First-principles data

Within r²SCAN, VNi₆Cu₂ intermetallic [P6̄2m] is found to have a CIELAB lightness of 84, a redness (a*) of -1, a b* (CIELAB color) of 1 and a C* value in CIELAB color space of 1. Sr2BiTe [Cmcm] was studied in r2SCAN+rVV10, where its CIELAB lightness equals 62, its redness (a*) equals -1, its b* (CIELAB color) equals -3 and its C* value in CIELAB color space equals 3. Within r²SCAN, CaZr2Zn6 [P6/mmm] is found to have a CIELAB lightness of 77, a redness (a*) of 2, a b* (CIELAB color) of 7 and a C* value in CIELAB color space of 7. Within r²SCAN, titanium niobium antimonide (TiNb₂Sb) [Ama2] is found to have a CIELAB lightness of 80, a redness (a*) of -1, a b* (CIELAB color) of 2 and a C* value in CIELAB color space of 3.